DFT results

vdW-DF3-opt2 gives CsZnAs (P-6m2) (remark: doubtful: the gap is so narrow that the bands may be inverted) a conduction-band effective mass of 0.04 mₑ.
r2SCAN+SOC predicts that ZnGaAlSeTe3 (P1) has a conduction-band effective mass of 0.42 mₑ.
r2SCAN+D4 gives ZnGa2SeS3 (Cm) a conduction-band effective mass of 0.21 mₑ.
DFT-r2SCAN gives Rb3VO4 (P-43m) a conduction-band effective mass of 0.83 mₑ.
DFT (LDA) predicts that Ca2AlAsO6 (Fm-3m) has a conduction-band effective mass of 0.39 mₑ.
rMS-RPBEl predicts that MgCd2ZnS3O (Pm) has a conduction-band effective mass of 0.19 mₑ.
TASK predicts that ordered In0.5Ga0.5Se0.75Te0.25 (Cm) has a conduction-band effective mass of 0.18 mₑ.
r2SCAN+D3(BJ)+SOC predicts that BiIn3Se6 (Pm) has a conduction-band effective mass of 0.25 mₑ.
DFT-PBEsol predicts that CdMg2Zn2S2Te3 (Cm) has a conduction-band effective mass of 0.14 mₑ.
DFT (LDA) predicts that Mg2Cd3ZnSe6 (C222) has a conduction-band effective mass of 0.10 mₑ.
r2SCAN+D4 gives ordered Mg0.4Cd0.2Zn0.4Te (I-4m2) a conduction-band effective mass of 0.15 mₑ.
DFT-r2SCAN predicts that Al3NP2 (P3m1) has a conduction-band effective mass of 0.21 mₑ.
PBEsol+D3(BJ) predicts that CaAl2S4 (R-3m) has a conduction-band effective mass of 0.27 mₑ.
MS2 predicts that NaCaBi (F-43m) has a conduction-band effective mass of 0.12 mₑ.
r2SCAN-L predicts that Rb2OsO2F4 (C2/m) has a conduction-band effective mass of 4.95 mₑ.
DFT-PBEsol gives BeZn5S4Se2 (P3m1) a conduction-band effective mass of 0.17 mₑ.